| formula | symmetry | system | method | remark | result | observed |
|---|---|---|---|---|---|---|
| InSbTe | Pnma | - | HSE06 with spin-orbit coupling where it matters, at 300 K | - | HSE06 hole DOS mass 0.97 m0 | - |
| zeta-Ti4N3(10-17) surface | - | - | r2SCAN meta-GGA | - | E_surf 1.73 J/m² | - |
| Y5CuPb3 | P63/mcm | (10-10) surface | r2SCAN+rVV10 | - | E_surf 1.11 J/m² | - |
| Fe5Pd | No. 65 | - | r2SCAN meta-GGA | - | mean atomic volume 12.5 Å³/atom | - |
| YGaN2(010) surface | No. 33 | - | r2SCAN meta-GGA | - | E_surf 1.34 J/m² | - |
| Ca2Ti3O8(31-1) surface | No. 12 | - | r2SCAN+rVV10 | - | electron affinity (semilocal DFT) 3.63 eV; ionization energy (IE) calculated with a semilocal XC functional 6.87 eV | - |
| Na3SrTa4O12(013) surface | No. 38 | - | r2SCAN meta-GGA | - | E_surf 1.23 J/m² | - |
| cupric molybdate-III | - | - | r2SCAN meta-GGA | - | ΔHf -1.65 eV atom⁻¹ | formation enthalpy -226.6 kcal/mol |
| Sc3Zn3O(311) surface | No. 227 | - | r2SCAN meta-GGA | - | E_surf 1.62 J/m² | - |
| La2MgPd2(100) surface | No. 127 | - | r2SCAN meta-GGA | - | E_vac − EF 3.22 eV | - |
| Ba2NiRh | No. 160 | - | r2SCAN+rVV10 | - | density 5.49 g/cm³; signed distance to the hull of all other phases (positive above) -2 meV atom⁻¹; E_coh per atom 3.94 eV atom⁻¹; DOS(EF) 0.33 per eV per atom | - |
| SnNb2Si(PO4)6(2-1-13) surface | No. 146 | - | r2SCAN meta-GGA | may be polar | E_surf 1.36 J/m² | - |
| Sc4As3Te | No. 65 | - | r2SCAN meta-GGA | - | K0 86 GPa | - |
| zirconium tritelluride | No. 11 | - | r2SCAN+D4 | - | K0 28 GPa | - |
| CdZn4Se5(001) surface | No. 119 | - | r2SCAN meta-GGA | - | E_surf 0.55 J/m² | - |
| Nb3Be2B4 | No. 12 | - | r2SCAN meta-GGA | - | ΔHf -0.76 eV atom⁻¹ | - |
| Sc3Cu3Sb4(110) surface | No. 220 | - | r2SCAN meta-GGA | - | E_surf 0.96 J/m² | - |
| CaCu2Zn3 | No. 191 | - | r2SCAN+rVV10 | - | mean atomic volume 15.8 Å³/atom | - |
| Bi11Sc12TaO48 | C2 | - | r2SCANh | - | computed E_gap with SO coupling 2.65 eV; density 7.05 g/cm³; signed distance to the hull of all other phases (positive above) 28 meV atom⁻¹ | - |
| Ba3InN | C2/m | (010) surface | r2SCAN meta-GGA | - | E_surf 0.44 J/m² | - |
| LuZnFeO4 | No. 11 | - | HSE06 hybrid DFT | - | computed band gap Eg 3.85 eV | - |
| CdAlBiTe | R3m | (11-20) surface | band alignment in G0W0 (on r2SCAN's bands) | - | ionisation energy of the most stable surface (G₀W₀) 5.41 eV; depth of the G0W0 quasiparticle conduction band edge below the vacuum level 4.62 eV | - |
| Ag16Cu8AuP7Se32 | No. 1 | - | HSE06 hybrid DFT | - | computed band gap Eg 0.46 eV | - |
| BaGaSi | No. 187 | - | r2SCAN meta-GGA | - | ΔHf -0.56 eV atom⁻¹ | - |
| GeSeS | No. 14 | - | HSE06+D3 | - | ΔHf -0.33 eV atom⁻¹ | - |
| Cu2SBr | I-42d | (101) surface | r2SCAN+rVV10 | - | E_surf 0.50 J/m² | - |
| TbNi4Cu | No. 65 | - | DFT (PBEsol) | - | density 9.56 g/cm³; DOS(EF) 0.86 per eV per atom | - |
| PtSnSe | No. 198 | - | r2SCAN meta-GGA | - | optical dielectric constant calculated with r2SCAN 21.71 | - |
| Ag2AlBS4 | No. 82 | - | HSE06 hybrid DFT | - | computed smallest direct band-gap energy Eg,dir 3.42 eV; computed E_gap with SO coupling 3.23 eV | - |
| dialuminium titanium pentaoxide | No. 36 | - | r2SCAN+U | - | density 3.70 g/cm³; signed distance to the hull of all other phases (positive above) 34 meV atom⁻¹ | Al2TiO5 (Cmcm): density 3.7 g/cm³ |
| Ag16Mg7Ga8GeF56 | No. 12 | - | r2SCAN meta-GGA | - | mean atomic volume 13.0 Å³/atom | - |
| Rh6In3Sn2B2(10-10) surface | No. 189 | - | r2SCAN meta-GGA | on (10−10), nearest to In and Rh | activation barrier Ea for H2O(ads) dissociation calculated with the r2SCAN functional 0.69 eV; H2O dissociation barrier starting from the gas-phase molecule at the r2SCAN level 0.31 eV; adsorption energy ΔE_ads of H2O dissociated into neighboring fragments, calculated with r2SCAN -0.80 eV; energy of the H2O dissociation transition state with the r2SCAN functional 0.309 eV | - |